Calculated properties

When N on B's site in h-BN (P63/mmc) (at the measured lattice, charge -1, spin 1/2, about Cs symmetry, nucleus: N with 2 N at 1.42 Å, part of the defect and with the most spin) is calculated with DD-PBE0 on HSE06 geometries (remark: a lower, rearranged state exists), the isotropic ¹⁴N hfcc is 54.0 MHz, the ¹⁴N anisotropic hyperfine constant b (A∥ = a + 2b) is 38.2 MHz, the e²Qq/h (¹⁴N) is 4.88 MHz and the Voronoi spin population of the atom is 0.622 electrons.

When the Hf_Al-C_N associate in AlN (charge +1, spin 1/2, about C3v symmetry, nucleus: N with 4 Al at 1.89 to 1.90 Å, 2.94 Å from the atom with the most spin, mean of 3 alike) is calculated with r2SCAN on HSE06 geometries (remark: in a test radical the isotropic part was over 25% off the all-electron value), the isotropic ¹⁴N hfcc is 6.27 MHz and the ¹⁴N anisotropic hyperfine constant b (A∥ = a + 2b) is 3.27 MHz.

We ran r2SCAN on HSE06 geometries on the N_O-N_O associate in ferroelectric orthorhombic HfO2 (charge +1, spin 1/2, on the O site with 3 Hf at a mean 2.10 Å and the O site with 3 Hf at a mean 2.10 Å, about C1 symmetry, nucleus: N with 1 N at 1.37 Å and 2 Hf at 2.05 to 2.16 Å, part of the defect and with the most spin) (remark: the electron may be partly the host's own; in a test radical the isotropic part was over 25% off the all-electron value) and found that its isotropic ¹⁴N hfcc is 36.6 MHz and its ¹⁴N anisotropic hyperfine constant b (A∥ = a + 2b) is 28.9 MHz.

We ran r2SCAN on HSE06 geometries on the Sc_Ga-As_N associate in GaN (charge +2, spin 1, about Cs symmetry, nucleus: N with 4 Ga at 1.91 to 1.97 Å, 3.24 Å from the atom with the most spin, mean of 2 alike) (remark: in a test radical the isotropic part was over 25% off the all-electron value) and found that its isotropic ¹⁴N hfcc is 4.46 MHz and its ¹⁴N anisotropic hyperfine constant b (A∥ = a + 2b) is 2.44 MHz.

When the Ta_Hf-N_O associate in ordered Hf0.5Zr0.5O2 (Pc, #7) (polar orthorhombic phase, Hf and Zr in alternate (001) planes, charge -1, spin 1/2, on the O site with 2 Hf and 2 Zr at a mean 2.19 Å, about C1 symmetry, nucleus: N with 1 Ta at 2.03 Å, 2 Zr at 2.09 to 2.19 Å and 1 Hf at 2.21 Å, part of the defect, 2.03 Å from the atom with the most spin) is calculated with HSE, the isotropic ¹⁴N hfcc is -2.30 MHz, the ¹⁴N anisotropic hyperfine constant b (A∥ = a + 2b) is 1.08 MHz, the e²Qq/h (¹⁴N) is 0.87 MHz, the quadrupolar asymmetry parameter η_Q is 0.66, the Voronoi spin population of the atom is 0.018 electrons and the atomic s spin population ρ_s (PAW sphere) is -0.001 electrons.

When the H_i-N_O associate in theta-Al2O3 (charge +1, spin 1/2, on the O site with 3 Al at a mean 1.79 Å, about C1 symmetry, nucleus: N with 3 Al at 1.82 to 1.91 Å, part of the defect and with the most spin) is calculated with DD-PBE0 on HSE06 geometries (remark: this charge is never the stable one), the isotropic ¹⁴N hfcc is 26.3 MHz, the ¹⁴N anisotropic hyperfine constant b (A∥ = a + 2b) is 40.3 MHz, the e²Qq/h (¹⁴N) is 5.63 MHz and the Voronoi spin population of the atom is 0.867 electrons.

When the N_As-Ga_As associate in GaAs (charge -1, spin 1/2, about C1 symmetry, nucleus: N with 4 Ga at 2.03 to 2.07 Å, part of the defect, 3.96 Å from the atom with the most spin) is calculated with PBEsol on HSE06 geometries, the isotropic ¹⁴N hfcc is -0.36 MHz, the ¹⁴N anisotropic hyperfine constant b (A∥ = a + 2b) is -0.12 MHz, the e²Qq/h (¹⁴N) is -0.56 MHz and the Voronoi spin population of the atom is 0.000 electrons.

When Hg on Si's site in beta-Si3N4 (P63/m) (charge +1, spin 3/2, about C1 symmetry, nucleus: N with 2 Si at 1.71 to 1.73 Å and 1 Hg at 2.06 Å, 3.45 Å from the atom with the most spin) is calculated with r2SCAN on HSE06 geometries (remark: the ground state is unsure; in a test radical the isotropic part was over 25% off the all-electron value), the isotropic ¹⁴N hfcc is 9.96 MHz and the ¹⁴N anisotropic hyperfine constant b (A∥ = a + 2b) is 6.85 MHz.

We ran PBEsol on HSE06 geometries on the N_C-Mg_Si associate in 4H-SiC (4H polytype, charge 0, spin 1/2, on the hexagonal site of C and the quasi-cubic site of Si, about C1 symmetry, nucleus: N with 3 Si at 1.82 to 1.83 Å and 1 Mg at 2.07 Å, part of the defect, 3.48 Å from the atom with the most spin) and found that its isotropic ¹⁴N hfcc is 0.14 MHz, its ¹⁴N anisotropic hyperfine constant b (A∥ = a + 2b) is 0.52 MHz, its e²Qq/h (¹⁴N) is -2.10 MHz and its Voronoi spin population of the atom is 0.007 electrons.

We ran r2SCAN on HSE06 geometries on B on Si's site next to P on Si's site in Si2N2O (Cmc21) (charge -1, spin 1/2, about C1 symmetry, nucleus: N with 1 B at 1.59 Å, 1 P at 1.68 Å and 1 Si at 1.74 Å, 1.68 Å from the atom with the most spin) (remark: this charge is never the stable one; in a test radical the isotropic part was over 25% off the all-electron value) and found that its isotropic ¹⁴N hfcc is 84.8 MHz and its ¹⁴N anisotropic hyperfine constant b (A∥ = a + 2b) is 5.79 MHz.

When the Na_i-N_O associate in α-quartz SiO2 (charge -1, spin 1/2, about C1 symmetry, nucleus: N with 2 Si at 1.62 to 1.63 Å and 1 Na at 2.28 Å, part of the defect, 4.49 Å from the atom with the most spin) is calculated with PBEsol on HSE06 geometries (remark: this charge is never the stable one), the isotropic ¹⁴N hfcc is 1.58 MHz, the ¹⁴N anisotropic hyperfine constant b (A∥ = a + 2b) is 0.21 MHz, the e²Qq/h (¹⁴N) is 1.18 MHz and the Voronoi spin population of the atom is 0.004 electrons.

We ran DD-PBE0 on HSE06 geometries on the V_Y-N_O associate in cubic Y2O3 (charge 0, spin 1, on the Y site with 6 O at a mean 2.28 Å, about C1 symmetry, nucleus: N with 1 O at 1.26 Å and 2 Y at 2.70 to 2.75 Å, part of the defect and with the most spin) and found that its isotropic ¹⁴N hfcc is 22.7 MHz, its ¹⁴N anisotropic hyperfine constant b (A∥ = a + 2b) is -18.5 MHz, its e²Qq/h (¹⁴N) is 2.01 MHz and its Voronoi spin population of the atom is 1.347 electrons.

When the N_O-N_O associate in tetragonal GeO2 (charge -1, spin 1/2, about C1 symmetry, nucleus: N with 3 Ge at 1.90 to 1.92 Å, part of the defect and with the most spin) is calculated with DD-PBE0 on HSE06 geometries, the isotropic ¹⁴N hfcc is 32.5 MHz, the ¹⁴N anisotropic hyperfine constant b (A∥ = a + 2b) is 40.4 MHz, the e²Qq/h (¹⁴N) is 3.51 MHz and the Voronoi spin population of the atom is 0.846 electrons.